| compound | system | method | remark | result |
|---|---|---|---|---|
| reaction SiC* → C* + Si* on Si-terminated C54-TiSi2(111) | - | harmonic transition-state theory on rev-vdW-DF2 | this method missed its lab check on barriers | log10 of the forward rate constant in s⁻¹ (200 °C) -0.3; log10 of the forward rate constant in s⁻¹ (300 °C) 2.0; log10 of the forward rate constant in s⁻¹ (400 °C) 3.7 |
| splitting of surface-bound NO into adsorbed nitrogen and oxygen atoms on Si-terminated CoSi2(111) | - | harmonic transition-state theory on RPBE//rev-vdW-DF2 | - | log10 of the forward rate constant in s⁻¹ (200 °C) 7.6; log10 of the forward rate constant in s⁻¹ (300 °C) 8.6; log10 of the forward rate constant in s⁻¹ (400 °C) 9.3 |
| CH3CHCH* dissociation to CH3CCH* + H* at the (111) surface of nickel | - | harmonic transition-state theory on r2SCAN+rVV10//rev-vdW-DF2 | the same calculation in rev-vdW-DF2 missed its lab check on barriers | log10 of the forward rate constant in s⁻¹ (200 °C) 10.3; log10 of the forward rate constant in s⁻¹ (300 °C) 10.7; log10 of the forward rate constant in s⁻¹ (400 °C) 11.0; log10 of the backward rate constant in s⁻¹ (300 °C, per site at unit coverages) 4.6 |
| breakup of surface-bound TaNCl3 into surface-bound TaCl3 and N fragments on (10-11)-oriented, N-terminated epsilon-phase TaN | - | harmonic transition-state theory on optB88-vdW//rev-vdW-DF2 | the same calculation in rev-vdW-DF2 missed its lab check on barriers; the saddle is mainly another motion than the bond's breaking | log10 of the forward rate constant in s⁻¹ (200 °C) -5.9; log10 of the forward rate constant in s⁻¹ (300 °C) -2.7; log10 of the forward rate constant in s⁻¹ (400 °C) -0.5; log10 of the backward rate constant in s⁻¹ (300 °C, per site at unit coverages) 4.7 |
| CH3C(CH2)CH3* dissociation to CH3C(CH2)CH2* + H* at the (111) surface of molybdenum | - | harmonic transition-state theory on r2SCAN+rVV10//rev-vdW-DF2 | the same calculation in rev-vdW-DF2 missed its lab check on barriers | log10 of the forward rate constant in s⁻¹ (200 °C) 11.7; log10 of the forward rate constant in s⁻¹ (300 °C) 11.9; log10 of the forward rate constant in s⁻¹ (400 °C) 12.1; log10 of the backward rate constant in s⁻¹ (300 °C, per site at unit coverages) 6.6; log10 of the reaction probability per collision from the gas (300 °C) 0.0 |
| decomposition of adsorbed Al(CH3CH(CH2)CH3)Cl to adsorbed AlCl and CH3CH(CH2)CH3 on the Al/Ni termination of NiAl(110) | - | harmonic transition-state theory on rev-vdW-DF2 | this method missed its lab check on barriers | log10 of the forward rate constant in s⁻¹ (200 °C) 4.9; log10 of the forward rate constant in s⁻¹ (300 °C) 6.2; log10 of the forward rate constant in s⁻¹ (400 °C) 7.1; log10 of the backward rate constant in s⁻¹ (300 °C, per site at unit coverages) 11.2 |
| reaction AlH2(MeCp)* → AlH2* + (MeCp)* on Al/Sc-terminated Al3Sc(111) | - | harmonic transition-state theory on r2SCAN+rVV10//rev-vdW-DF2 | the same calculation in rev-vdW-DF2 missed its lab check on barriers; DFT didn't follow the whole path | log10 of the forward rate constant in s⁻¹ (200 °C) 8.4; log10 of the forward rate constant in s⁻¹ (300 °C) 9.2; log10 of the forward rate constant in s⁻¹ (400 °C) 9.7; log10 of the backward rate constant in s⁻¹ (300 °C, per site at unit coverages) 2.8; log10 of the reaction probability per collision from the gas (300 °C) 0.0 |
| the reaction SiH3Cl* → SiH3* + Cl* on Si-terminated TaSi2(10-12) | - | harmonic transition-state theory on r2SCAN+rVV10//rev-vdW-DF2 | the same calculation in rev-vdW-DF2 missed its lab check on barriers; it probably has a faster way to split | log10 of the forward rate constant in s⁻¹ (200 °C) 9.7; log10 of the forward rate constant in s⁻¹ (300 °C) 10.2; log10 of the forward rate constant in s⁻¹ (400 °C) 10.5; log10 of the backward rate constant in s⁻¹ (300 °C, per site at unit coverages) 5.0; log10 of the reaction probability per collision from the gas (300 °C) 0.0 |
| the reaction RuCp2* → Ru(cyclo[CCHCHCHCH])(Cp)* + H* on Ru(0001) | - | harmonic transition-state theory on rev-vdW-DF2 | this method missed its lab check on barriers | log10 of the forward rate constant in s⁻¹ (200 °C) 11.1; log10 of the forward rate constant in s⁻¹ (300 °C) 11.3; log10 of the forward rate constant in s⁻¹ (400 °C) 11.5; log10 of the backward rate constant in s⁻¹ (300 °C, per site at unit coverages) -10.7; log10 of the reaction probability per collision from the gas (300 °C) 0.0 |
| the reaction HCOOH* + Cl* → HCOO* + HCl* on Rh(111) precovered with 6.0 Cl per nm² | 1.01 nm² cell | harmonic transition-state theory on optB88-vdW//rev-vdW-DF2 | the same calculation in rev-vdW-DF2 missed its lab check on clean surfaces' barriers | log10 of the forward rate constant in s⁻¹ (200 °C, per site at unit coverages) 5.0; log10 of the forward rate constant in s⁻¹ (300 °C, per site at unit coverages) 6.3; log10 of the forward rate constant in s⁻¹ (400 °C, per site at unit coverages) 7.3; log10 of the backward rate constant in s⁻¹ (300 °C, per site at unit coverages) 9.2 |
| loss of one H atom from adsorbed SiHF3 to the Ni/Si-terminated NiSi(111) surface, leaving SiF3* and H* | - | harmonic transition-state theory on rev-vdW-DF2 | this method missed its lab check on barriers | log10 of the forward rate constant in s⁻¹ (200 °C) 7.8; log10 of the forward rate constant in s⁻¹ (300 °C) 8.4; log10 of the forward rate constant in s⁻¹ (400 °C) 8.8; log10 of the backward rate constant in s⁻¹ (300 °C, per site at unit coverages) -0.7; log10 of the reaction probability per collision from the gas (300 °C) -4.9 |
| Al(CH3)3* + RhCl(PF3)2* → Al(CH3)3Cl* + Rh(PF3)2* on RhAl(110) (Al/Rh termination) | - | harmonic transition-state theory on RPBE//rev-vdW-DF2 | only an estimate, as no saddle converged | log10 of the forward rate constant in s⁻¹ (200 °C, per site at unit coverages) 6.4; log10 of the forward rate constant in s⁻¹ (300 °C, per site at unit coverages) 7.2; log10 of the forward rate constant in s⁻¹ (400 °C, per site at unit coverages) 7.8 |
| the reaction CF2O* → CFO* + F* on W(110) | - | harmonic transition-state theory on rev-vdW-DF2 | this method missed its lab check on barriers; the saddle is mainly another motion than the bond's breaking | log10 of the forward rate constant in s⁻¹ (200 °C) 9.9; log10 of the forward rate constant in s⁻¹ (300 °C) 10.3; log10 of the forward rate constant in s⁻¹ (400 °C) 10.6; log10 of the backward rate constant in s⁻¹ (300 °C, per site at unit coverages) -6.7; log10 of the reaction probability per collision from the gas (300 °C) 0.0 |
| reaction C2H5* → CH3CH* + H* on Si-terminated ZrSi2(021) (axes c < a < b) | - | harmonic transition-state theory on optB88-vdW//rev-vdW-DF2 | the same calculation in rev-vdW-DF2 missed its lab check on barriers | log10 of the forward rate constant in s⁻¹ (200 °C) 2.9; log10 of the forward rate constant in s⁻¹ (300 °C) 4.7; log10 of the forward rate constant in s⁻¹ (400 °C) 5.9; log10 of the backward rate constant in s⁻¹ (300 °C, per site at unit coverages) 6.6 |
| CH3CH2CH2(ads) → CH3CH2CH(ads) + H(ads) on Al-terminated γ-TiAl(110) | - | harmonic transition-state theory on RPBE//rev-vdW-DF2 | - | log10 of the forward rate constant in s⁻¹ (200 °C) 0.7; log10 of the forward rate constant in s⁻¹ (300 °C) 2.7; log10 of the forward rate constant in s⁻¹ (400 °C) 4.1; log10 of the backward rate constant in s⁻¹ (300 °C, per site at unit coverages) 2.7 |
| elementary step *NH3 → *NH2 + *H on Ir(111) in the presence of 1.9 adsorbed MeCp per nm² | A = 1.61 nm² | harmonic transition-state theory on RPBE//rev-vdW-DF2 | - | log10 of the forward rate constant in s⁻¹ (200 °C) 3.2; log10 of the forward rate constant in s⁻¹ (300 °C) 4.8; log10 of the forward rate constant in s⁻¹ (400 °C) 6.0; log10 of the backward rate constant in s⁻¹ (300 °C, per site at unit coverages) 7.5 |
| the reaction CH3* → CH2* + H* on Al-terminated θ-CuAl2(001) precovered with 8.2 CH3 per nm² | 1.46 nm² cell | harmonic transition-state theory on rev-vdW-DF2 | this method missed its lab check on clean surfaces' barriers; the surface itself rearranges; the layer rearranges into a higher form than its reference, and a lower one may exist | log10 of the forward rate constant in s⁻¹ (200 °C) -3.4; log10 of the forward rate constant in s⁻¹ (300 °C) -0.5; log10 of the forward rate constant in s⁻¹ (400 °C) 1.5; log10 of the backward rate constant in s⁻¹ (300 °C, per site at unit coverages) 0.0 |
| splitting of chemisorbed CH2CHCH into adsorbed CHCHCH and a hydrogen adatom on Al-terminated RuAl(100) | - | harmonic transition-state theory on RPBE//rev-vdW-DF2 | - | log10 of the forward rate constant in s⁻¹ (200 °C) -0.8; log10 of the forward rate constant in s⁻¹ (300 °C) 1.7; log10 of the forward rate constant in s⁻¹ (400 °C) 3.4; log10 of the backward rate constant in s⁻¹ (300 °C, per site at unit coverages) 2.1 |
| the reaction HF* → F* + H* on Si-terminated IrSi(011) (axes b < a < c) | - | harmonic transition-state theory on r2SCAN+rVV10//rev-vdW-DF2 | the same calculation in rev-vdW-DF2 missed its lab check on barriers | log10 of the forward rate constant in s⁻¹ (200 °C) 11.3; log10 of the forward rate constant in s⁻¹ (300 °C) 11.3; log10 of the forward rate constant in s⁻¹ (400 °C) 11.3; log10 of the backward rate constant in s⁻¹ (300 °C, per site at unit coverages) -4.9; log10 of the reaction probability per collision from the gas (300 °C) -0.1 |
| CH3NC(CH3)NCHO* dissociation to CH3NC(CH3)NCO* + H* at the (111) surface of copper | - | harmonic transition-state theory on r2SCAN+rVV10//rev-vdW-DF2 | the same calculation in rev-vdW-DF2 missed its lab check on barriers | log10 of the forward rate constant in s⁻¹ (200 °C) 2.2; log10 of the forward rate constant in s⁻¹ (300 °C) 4.2; log10 of the forward rate constant in s⁻¹ (400 °C) 5.7; log10 of the backward rate constant in s⁻¹ (300 °C, per site at unit coverages) 8.2 |
| reaction N2H4* + F* → NH2NH* + HF* on the N/Ti-terminated TiN(100) surface | - | harmonic transition-state theory on optB88-vdW//rev-vdW-DF2 | the same calculation in rev-vdW-DF2 missed its lab check on barriers; freeing the products takes more than this barrier; only an estimate, as no saddle converged; a reactant or product has no intact minimum | log10 of the forward rate constant in s⁻¹ (200 °C, per site at unit coverages) 0.9; log10 of the forward rate constant in s⁻¹ (300 °C, per site at unit coverages) 3.1; log10 of the forward rate constant in s⁻¹ (400 °C, per site at unit coverages) 4.6 |
| bond scission of adsorbed SiCl2CH3 that gives CH3* and SiCl2* on the Si-terminated (110) surface of Mo3Si | - | harmonic transition-state theory on optB88-vdW//rev-vdW-DF2 | the same calculation in rev-vdW-DF2 missed its lab check on barriers | log10 of the forward rate constant in s⁻¹ (200 °C) 0.4; log10 of the forward rate constant in s⁻¹ (300 °C) 2.5; log10 of the forward rate constant in s⁻¹ (400 °C) 4.0; log10 of the backward rate constant in s⁻¹ (300 °C, per site at unit coverages) 4.5 |
| elementary step SiC_ads → C_ads + Si_ads at the Al-terminated Al3Ti(110) surface | - | harmonic transition-state theory on r2SCAN+rVV10//rev-vdW-DF2 | the same calculation in rev-vdW-DF2 missed its lab check on barriers | log10 of the forward rate constant in s⁻¹ (200 °C) 0.8; log10 of the forward rate constant in s⁻¹ (300 °C) 2.9; log10 of the forward rate constant in s⁻¹ (400 °C) 4.4; log10 of the backward rate constant in s⁻¹ (300 °C, per site at unit coverages) 8.5 |
| elementary step *SiHCl → *SiH + *Cl on tetragonal-phase MoSi2(110) with mixed Mo/Si termination | - | harmonic transition-state theory on rev-vdW-DF2 | this method missed its lab check on barriers | log10 of the forward rate constant in s⁻¹ (200 °C) 11.6; log10 of the forward rate constant in s⁻¹ (300 °C) 11.8; log10 of the forward rate constant in s⁻¹ (400 °C) 11.9; log10 of the backward rate constant in s⁻¹ (300 °C, per site at unit coverages) 8.7 |
| splitting of chemisorbed CH3CHCH into adsorbed CH2CHCH and a hydrogen adatom on Si-terminated NiSi2(111) | - | harmonic transition-state theory on r2SCAN+rVV10//rev-vdW-DF2 | the same calculation in rev-vdW-DF2 missed its lab check on barriers | log10 of the forward rate constant in s⁻¹ (200 °C) 1.3; log10 of the forward rate constant in s⁻¹ (300 °C) 3.2; log10 of the forward rate constant in s⁻¹ (400 °C) 4.4; log10 of the backward rate constant in s⁻¹ (300 °C, per site at unit coverages) 3.0 |
| dissociation of adsorbed SiBr into adsorbed Br and adsorbed Si on the Si-terminated NbSi2(10-12) surface | - | harmonic transition-state theory on RPBE//rev-vdW-DF2 | no saddle, as the path falls straight to the products | log10 of the forward rate constant in s⁻¹ (200 °C) 4.8; log10 of the forward rate constant in s⁻¹ (300 °C) 6.1; log10 of the forward rate constant in s⁻¹ (400 °C) 7.1; log10 of the backward rate constant in s⁻¹ (300 °C, per site at unit coverages) 5.8 |
| elementary step WOF* + * → WO* + F* on tetragonal WSi2(112) with Si termination | - | harmonic transition-state theory on r2SCAN+rVV10//rev-vdW-DF2 | the same calculation in rev-vdW-DF2 missed its lab check on barriers | log10 of the forward rate constant in s⁻¹ (200 °C) 2.8; log10 of the forward rate constant in s⁻¹ (300 °C) 4.5; log10 of the forward rate constant in s⁻¹ (400 °C) 5.7; log10 of the backward rate constant in s⁻¹ (300 °C, per site at unit coverages) 1.5 |